Calculated properties

At the r2SCAN level, Zr:HfO₂, tetragonal P42/nmc, 50% cation-site substitution, dopants ordered into adjacent cation planes in turn perpendicular to the polar-phase b axis (relaxed lattice, Hf₁₆Zr₁₆O₆₄ simulation cell) (remark: not checked against measurements) shows a mean electronic dielectric constant of 4.91.
According to PBEsol, (Si, Ti)-codoped t-HfO₂ (P42/nmc) with dopants on 3.12% and 3.12% of cation sites, respectively (zero stress, one Hf₃₀SiTiO₆₄ special quasirandom structure (SQS)) (remark: not checked against measurements; the tetragonal cell is distorted, and is tetragonal only on average) has a mean electronic dielectric constant of 5.15.
At the LDA level, tetragonal (P42/nmc) ZrO2 with Ge on 3.12% of the cation sites (stress-free, one quasi-random Zr31GeO64 cell) (remark: not checked against measurements) shows a mean electronic dielectric constant of 5.57.
According to r2SCAN+rVV10, monoclinic (P21/c) ZrO2 with Sc on 3.12% of the cation sites and Cl on 1.56% of the anion sites (stress-free, one quasi-random Zr31ScO63Cl cell) (remark: not checked against measurements) has a mean electronic dielectric constant of 4.93.
According to r2SCAN+rVV10, polar orthorhombic (Pca21) ZrO2 with Ge on 12.5% of the cation sites, with the dopants clustered on neighbouring sites (stress-free, Zr28Ge4O64 cell) (remark: not checked against measurements) has a mean electronic dielectric constant of 4.96.
According to LDA, monoclinic (P21/c) ZrO2 with La on 12.5% of the cation sites and compensating vacancies on 3.12% of the O sites, with the dopants clustered on neighbouring sites (stress-free, Zr28La4O62 cell) (remark: not checked against measurements; a more distorted form of the stress-free monoclinic phase is lower) has a mean electronic dielectric constant of 5.19.
At the r2SCAN level, polar orthorhombic (Pca21) Hf0.5Zr0.5O2 with N on 3.12% of the anion sites and compensating vacancies on 1.56% of the O sites (stress-free, one quasi-random Hf16Zr16O61N2 cell) (remark: not checked against measurements) shows a mean electronic dielectric constant of 4.95.
At the r2SCAN+rVV10 level, polar orthorhombic (Pca21) Hf₀.₅Zr₀.₅O₂ with Be on 3.12% of the cation sites and compensating vacancies on 1.56% of the O sites (zero stress, one Zr₁₆Hf₁₅BeO₆₃ special quasirandom structure (SQS)) (remark: not checked against measurements) shows a mean electronic dielectric constant of 4.81.
At the PBEsol level, polar orthorhombic (Pca21) ZrO2 with Y on 3.12% of the cation sites and V on 3.12% of the cation sites (stress-free, one quasi-random Zr30YVO64 cell) (remark: not checked against measurements) shows a mean electronic dielectric constant of 5.60.
According to LDA, Ti-doped monoclinic HfO₂ (P21/c) with 12.5% of cation sites substituted (zero stress, one Hf₂₈Ti₄O₆₄ special quasirandom structure (SQS)) (remark: not checked against measurements) has a mean electronic dielectric constant of 5.28.
According to r2SCAN+rVV10, polar orthorhombic (Pca2_1) ZrO₂, La on 6.25% of cation sites, Ga on 6.25% of cation sites, compensating O vacancies on 3.12% of O sites (zero stress, one Zr₂₈La₂Ga₂O₆₂ special quasirandom structure (SQS)) (remark: not checked against measurements; the polar phase is strongly distorted) has a mean electronic dielectric constant of 4.91.
At the HSE06 level, (Al,Y):ZrO₂, tetragonal P42/nmc, 3.12% Al plus 3.12% Y cation-site substitution with compensating vacancies on 1.56% of O sites (zero stress, one Zr₃₀AlYO₆₃ special quasirandom structure (SQS)) (remark: not checked against measurements) shows a mean electronic dielectric constant of 4.64.
According to r2SCAN+rVV10, zinc-doped tetragonal Hf₀.₅Zr₀.₅O₂ (space group P42/nmc) with Zn on 3.12% of its cation sites and compensating vacancies on 1.56% of its O sites (film constrained in plane to the (001) net of the polar phase, biaxially strained by 0%, own lowest-energy orientation, alloy modeled by one Zr₁₆Hf₁₅ZnO₆₃ SQS) (remark: not checked against measurements) has a mean electronic dielectric constant of 4.87.
According to PBEsol, polar orthorhombic (Pca21) HfO2 with In on 6.25% of the cation sites and compensating vacancies on 1.56% of the O sites (stress-free, one quasi-random Hf30In2O63 cell) (remark: not checked against measurements) has a mean electronic dielectric constant of 5.10.
According to PBEsol, polar orthorhombic (Pca21) Hf₀.₅Zr₀.₅O₂ with Sc on 6.25% of the cation sites and compensating vacancies on 1.56% of the O sites (zero stress, one Hf₁₅Zr₁₅Sc₂O₆₃ special quasirandom structure (SQS)) (remark: not checked against measurements) has a mean electronic dielectric constant of 5.28.
At the r2SCAN+rVV10 level, polar orthorhombic (Pca2_1) HfO₂, Gd on 12.5% of cation sites, Ti on 6.25% of cation sites, compensating O vacancies on 3.12% of O sites (zero stress, one Hf₂₆Gd₄Ti₂O₆₂ special quasirandom structure (SQS)) (remark: not checked against measurements; the polar phase is strongly distorted) shows a mean electronic dielectric constant of 4.73.